Computed values

Electrons in YOF [Pnma] was studied in r2SCAN with spin–orbit coupling, where its maximum power factor divided by relaxation time at 300 K equals 26 ×10¹⁰ W/(m K² s), its maximum power factor divided by relaxation time at 600 K equals 42 ×10¹⁰ W/(m K² s) and its maximum power factor divided by relaxation time at 900 K equals 49 ×10¹⁰ W/(m K² s).
MoNiP [P-62m] was studied in r2SCAN meta-GGA, where its superconducting T_c for a Coulomb pseudopotential of 0.10 equals 12 K and its superconducting T_c for a Coulomb pseudopotential of 0.16 equals 6.8 K.